First-principles data

According to DFT-LDA, La2NiPd (P4/mmm) has a heat of formation of -0.45 eV/atom. At the r²SCAN+SOC level, ZrScAg8 (P4/m) shows a heat of formation of -0.12 eV/atom. According to SOGGA11, CSi2 (I41/amd) has a heat of formation of 0.11 eV/atom. According to HSE06 hybrid DFT, ZrWV4 (F-43m) has a heat of formation of 0.00 eV/atom. At the r2SCAN meta-GGA level, GaAl3N3Sb (P3m1) (remark: doubtful: it includes the strain energy of another functional's geometry) shows a heat of formation of -1.06 eV/atom. At the GGA-PBEsol level, TiAsPO6F2 (P3m1) (remark: doubtful: it includes the strain energy of another functional's geometry) shows a heat of formation of -2.27 eV/atom. At the mBEEF level, TaNbGe2Si2 (Amm2) shows a heat of formation of -0.27 eV/atom. At the BEEF-vdW level, CsAuZnSe2 (Cmme) shows a heat of formation of -0.79 eV/atom. At the rSCAN level, RbSnH (P21/m) (remark: doubtful: it includes the strain energy of another functional's geometry) shows a heat of formation of -0.25 eV/atom. At the MACE-MPA-0 (machine-learned potential) level, Ti4Zn (I4/mmm) shows a heat of formation of -0.08 eV/atom. According to GGA-PBEsol, VPd5 (Cmmm) has a heat of formation of -0.22 eV/atom. According to PET-OMat-S (machine-learned potential), Ti2Pt2TlSb (I-42d) has a heat of formation of -0.62 eV/atom. At the GGA-PBEsol level, SrNb2Si2C (P4/mmm) shows a heat of formation of -0.46 eV/atom. At the optB88-vdW level, AgSbO3 (C2/m) shows a heat of formation of -1.13 eV/atom. According to GGA-PBEsol, Ba2RuRhGe2 (P-4m2) has a heat of formation of -0.59 eV/atom. According to DFT-LDA, MgPbTi2O6 (Pmm2) (remark: doubtful: it includes the strain energy of another functional's geometry) has a heat of formation of -2.89 eV/atom. At the HSE06 hybrid DFT level, LuHfZr2N (P4/mmm) (remark: doubtful: it includes the strain energy of another functional's geometry) shows a heat of formation of -0.63 eV/atom. According to MACE-MPA-0 (machine-learned potential), Sr2SbBr (P4/mmm) has a heat of formation of -1.50 eV/atom. According to OFR2, Hf2Ta3N4 (P-3m1) has a heat of formation of -1.43 eV/atom. At the SevenNet-0 (machine-learned potential) level, Ti2TaSi2 (P4/mbm) shows a heat of formation of -0.78 eV/atom. According to r2SCAN meta-GGA, KCe2FeO6 (R-3) has a heat of formation of -2.69 eV/atom. According to r2SCAN meta-GGA, SrCo2P2 (P3221) has a heat of formation of -0.76 eV/atom. At the DFT-LDA level, ordered Mg0.75Zn0.25GeO3 (C2) (remark: doubtful: it includes the strain energy of another functional's geometry) shows a heat of formation of -2.29 eV/atom. According to SCAN, CsY2TlS4 (P-6m2) (remark: doubtful: the cell isn't fully relaxed) has a heat of formation of -1.95 eV/atom. At the GGA-PBEsol level, MnCN2 (R-3m) shows a heat of formation of 0.00 eV/atom. According to TM, ScGa2Al3 (P-4m2) has a heat of formation of -0.22 eV/atom. According to WC, ScYPtGa (Amm2) has a heat of formation of -0.92 eV/atom. According to r2SCAN meta-GGA, Pt6Zn2N (P4/mmm) has a heat of formation of 0.03 eV/atom. At the LAK level, AuCuGa2O4 (P-6m2) shows a heat of formation of -1.56 eV/atom. According to r2SCAN meta-GGA, Sn3PbS3Se (Cm) has a heat of formation of -0.48 eV/atom. According to TM, MgYNO (P4/mmm) has a heat of formation of -2.17 eV/atom. According to PET-MAD-S 1.6 (machine-learned potential), TiNbGaC (P63mc) has a heat of formation of -0.78 eV/atom.